Simulation summary

| crystal | system | method | remark | initial-state ΔBE(O 1s) vs. the O mean in the defect-free film [eV] | initial-state ΔBE(O 1s) vs. the same atom without the defect [eV] |
|---|---|---|---|---|---|
| amorphous In-Zn oxide (In:Zn = 1:1) | O atom (bonded to 3 In and 1 Zn; 2.49 Å from the defect) at interstitial H (charge -1; as a hydroxyl; nearest metals Zn at 2.3 Å, In at 2.5 Å, In at 2.6 Å, In at 2.8 Å and In at 2.8 Å) | DFT-r2SCAN | not checked against measurements; a learned potential made the glass; metals trap two of the electrons, and in HSE06 such forms are almost never as stable as charge +1; includes a lasting rearrangement of the glass; without the cell's charged background, about 0.2 eV higher per unit of positive charge; with the core hole its sign may differ | 0.08 | -0.41 |
| amorphous InGaZnO4 generated with a cooling rate of 270 K/ps | O atom (bonded to 1 In and 2 Ga; 2.93 Å from the defect) at interstitial H (charge -1; as H on metal; nearest metals In at 1.7 Å, Zn at 3.0 Å, Ga at 3.2 Å, Zn at 3.4 Å and Zn at 3.5 Å) | DFT-r2SCAN | not checked against measurements; a learned potential made the glass; usually not the lowest form at this charge; without the cell's charged background, about 0.2 eV higher per unit of positive charge; with the core hole its sign may differ | 0.00 | -0.35 |
| non-crystalline Ga-Zn oxide of metal composition Ga:Zn = 1:5 | O atom (bonded to 1 Ga and 2 Zn; 2.72 Å from the defect) at an O vacancy (charge +2; the missing O was bonded to 1 Ga and 2 Zn; nearest metals Zn at 2.0 Å, Ga at 2.0 Å, Zn at 2.5 Å, Zn at 3.2 Å and Ga at 3.2 Å) | DFT-r2SCAN | not checked against measurements; a learned potential made the glass; without the cell's charged background, about 0.2 eV higher per unit of positive charge; with the core hole its sign may differ | 0.44 | 0.56 |
| amorphous In-Ga-Zn oxide (In:Ga:Zn = 1:2:1) | O atom (bonded to 3 Ga; 2.93 Å from the defect) at interstitial H (charge +1; as a hydroxyl; nearest metals Ga at 2.4 Å, In at 2.6 Å, In at 2.7 Å, In at 2.9 Å and In at 3.0 Å) | DFT-r2SCAN | not checked against measurements; a learned potential made the glass; without the cell's charged background, about 0.2 eV higher per unit of positive charge; with the core hole its sign may differ | 0.40 | 0.38 |
| non-crystalline In-Ga oxide of metal composition In:Ga = 3:1 | O atom (bonded to 3 In; 3.07 Å from the defect) (the lower in shift of 2 such) at interstitial H (charge -1; as H on metal; nearest metals In at 1.9 Å, In at 2.0 Å, Ga at 3.0 Å, In at 3.1 Å and In at 3.4 Å) | DFT-r2SCAN | not checked against measurements; a learned potential made the glass; usually not the lowest form at this charge; includes a lasting rearrangement of the glass; without the cell's charged background, about 0.2 eV higher per unit of positive charge; with the core hole its sign may differ | -0.35 | -0.03 |
| amorphous In-Ga-Zn oxide (In:Ga:Zn = 4:2:3) | O atom (bonded to 2 In and 2 Zn; 2.76 Å from the defect) at interstitial H (charge -1; as H on metal; nearest metals In at 1.8 Å, Zn at 2.3 Å, In at 2.8 Å, Zn at 3.0 Å and Zn at 3.1 Å) | DFT-r2SCAN | not checked against measurements; a learned potential made the glass; usually not the lowest form at this charge; without the cell's charged background, about 0.2 eV higher per unit of positive charge; with the core hole its sign may differ | 0.28 | -0.04 |
| amorphous In2O3 | O atom (bonded to 4 In; 3.09 Å from the defect) at an O vacancy (charge 0; the missing O was bonded to 3 In; nearest metals In at 1.7 Å, In at 2.0 Å, In at 2.6 Å, In at 3.8 Å and In at 3.8 Å) | DFT-r2SCAN | not checked against measurements; a learned potential made the glass; it may ionize in a larger cell; with the core hole its sign may differ | 0.01 | 0.09 |
| amorphous In-Ga-Zn oxide (In:Ga:Zn = 1:3:2) | O atom (bonded to 1 In, 1 Ga and 1 Zn; 2.99 Å from the defect) at interstitial H (charge -1; as a hydroxyl; nearest metals Zn at 2.6 Å, Ga at 2.6 Å, Ga at 2.7 Å, In at 3.3 Å and In at 3.3 Å) | DFT-r2SCAN | not checked against measurements; a learned potential made the glass; metals trap two of the electrons, and in HSE06 such forms are almost never as stable as charge +1; without the cell's charged background, about 0.2 eV higher per unit of positive charge; with the core hole its sign may differ | 0.08 | 0.23 |
| non-crystalline Ga-Zn oxide of metal composition Ga:Zn = 1:1 | O atom (bonded to 4 Zn; 2.76 Å from the defect) at interstitial H (charge -1; as H on metal; nearest metals Zn at 1.7 Å, Zn at 1.8 Å, Ga at 2.5 Å, Zn at 3.1 Å and Ga at 3.3 Å) | DFT-r2SCAN | not checked against measurements; a learned potential made the glass; usually not the lowest form at this charge; without the cell's charged background, about 0.2 eV higher per unit of positive charge; with the core hole its sign may differ | -0.42 | -0.23 |
| a-InGaZnO (In:Ga:Zn = 3:1:2) | O atom (of a hydroxyl; neighbours In at 2.14 Å (which has 6 O), In at 2.31 Å (6 O), In at 2.46 Å (6 O); H at 0.977 Å; 0.98 Å from the defect) at interstitial H (charge +1; as a hydroxyl; nearest metals In at 2.6 Å, In at 2.7 Å, In at 2.8 Å, Ga at 2.8 Å and In at 2.9 Å) | DFT-r2SCAN | not checked against measurements; a learned potential made the glass; without the cell's charged background, about 0.2 eV higher per unit of positive charge; with the core hole its sign may differ | 0.80 | 1.51 |
| non-crystalline In-Zn oxide of metal composition In:Zn = 1:5 | O atom (bonded to 2 In and 2 Zn; 3.42 Å from the defect) at an O vacancy holding one H (charge -1; as H on metal; the missing O was bonded to 4 Zn; nearest metals Zn at 1.8 Å, Zn at 1.9 Å, Zn at 2.1 Å, Zn at 2.7 Å and Zn at 3.1 Å) | DFT-r2SCAN | not checked against measurements; a learned potential made the glass; it may ionize in a larger cell; metals trap two of the electrons, and in HSE06 such forms are almost never as stable as charge +1; without the cell's charged background, about 0.2 eV higher per unit of positive charge; with the core hole its sign may differ | 0.21 | -0.11 |
| a-InGaZnO (In:Ga:Zn = 1:3:6) | O atom (bonded to 2 Ga and 1 Zn; to 2 Ga and 2 Zn without the defect; 2.80 Å from the defect) at an O vacancy (charge 0; the missing O was bonded to 1 Ga and 2 Zn; nearest metals Ga at 1.5 Å, Zn at 1.6 Å, Zn at 2.6 Å, Ga at 2.9 Å and Zn at 3.7 Å) | DFT-r2SCAN | not checked against measurements; a learned potential made the glass; includes a lasting rearrangement of the glass; with the core hole its sign may differ | -0.11 | -0.66 |